DFT results

compound; system; method; remark; contact hyperfine parameter for O-17 [MHz]; principal value of A(¹⁷O) with the smallest magnitude [MHz]; principal ¹⁷O hyperfine coupling constant of intermediate magnitude [MHz]; ¹⁷O hyperfine coupling Azz (largest-magnitude principal value) [MHz]
amorphous In-Ga-Zn oxide (In:Ga:Zn = 3:1:2); "O atom (neighbours Ga at 1.94 Å (which has 6 O), Zn at 1.99 Å (5 O), In at 2.05 Å (3 O), Zn at 2.33 Å (5 O); 3.69 Å from the defect) at an O vacancy (charge +1; the missing O was bonded to 1 In, 2 Ga and 1 Zn; nearest metals In at 1.8 Å, Ga at 2.1 Å, Zn at 2.1 Å, Ga at 2.2 Å and In at 3.8 Å)"; HSE06 on r²SCAN geometries; "not checked against measurements; a learned potential made the glass; it may ionize in a larger cell; this form is never the stable one in HSE06"; -29.8; -22.3; -22.4; -44.7
amorphous In-Ga-O with In:Ga = 2:1; "O atom (neighbours Ga at 1.86 Å (which has 4 O), Ga at 1.91 Å (5 O), In at 2.32 Å (6 O); 2.77 Å from the defect) at an O vacancy (charge +1; the missing O was bonded to 2 In and 2 Ga; nearest metals Ga at 1.8 Å, Ga at 1.9 Å, In at 2.6 Å, In at 2.9 Å and Ga at 3.4 Å)"; HSE06 on r²SCAN geometries; "not checked against measurements; a learned potential made the glass; this form is never the stable one in HSE06"; -28.0; -18.2; -18.3; -47.5